First-principles data

Compound	Symmetry	Functional	Result
orthorhombic CeF2I2O6	Pna2_1, no. 33	r2SCAN shifted to the HSE06 gap	static refractive index n(0) 2.05; high-frequency dielectric constant 4.21; real part of the complex refractive index at 589 nm 2.17; long-wavelength birefringence 0.126; refractive-index anisotropy at 589 nm 0.169; Abbe number 8.4
rhombohedral CoF6Zn2	R3, no. 146	r2SCAN+U	n-type DOS effective mass 0.50 m₀; conduction-band effective DOS at 300 K 9e+18 cm^-3; CB1–CB2 separation within the CBM spin channel 0.51 eV; density-of-states mass m_d* for holes 28 m₀; 300 K effective density of valence-band states N_V 3.8e+21 cm^-3; VB1–VB2 splitting in the spin channel of the VBM 0.01 eV
rhombohedral As4BaCa6O17	R-3m, no. 166	r2SCAN shifted to the HSE06 gap	E_onset (direct absorption, α = 1/μm) 4.68 eV; calculated blueshift of the absorption onset from the bandgap 0.14 eV; E_onset (direct absorption, α = 10/μm) 6.02 eV; direct contribution to the absorption coefficient at 589 nm 0.00 per μm; η_max of an ideal 0.5 μm thick solar cell (direct transitions only) 0.0 %
orthorhombic ordered Hf0.75Zr0.125Ti0.125	Amm2, no. 38	r2SCAN meta-GGA	EFG V_zz (Zr) 4.32 ×10²¹ V/m²; Zr quadrupolar asymmetry parameter η_Q 0.11; magnitude of the Zr quadrupole coupling constant 18.4 MHz; maximum zirconium nuclear quadrupole resonance (NQR) frequency 5.50 MHz; EFG V_zz (Ti) 1.61 ×10²¹ V/m²; Ti quadrupolar asymmetry parameter η_Q 0.07
monoclinic F6Hg3SnTe2	C2/m, no. 12	r2SCAN+rVV10	electron band mass 0.49 m₀
Cs3Tl2Br7	I4/mmm	r2SCAN+rVV10	reflectance at a wavelength of 450 nm 9 %; reflectance at a wavelength of 550 nm 13 %; reflectance at a wavelength of 633 nm 10 %; reflectance at a wavelength of 650 nm 9 %
orthorhombic CuKSe3Th	Cmcm, no. 63	r2SCAN meta-GGA	r²SCAN bandgap excluding SOC 1.93 eV
orthorhombic In2Pd3Sc3Sn	Amm2, no. 38	r2SCAN meta-GGA	modulus of rigidity 44.0 GPa; Young's modulus of elasticity 116 GPa; transverse contraction ratio 0.32; ρ 7.67 g/cc; bulk modulus of elasticity 106 GPa; universal elastic anisotropy index 0.59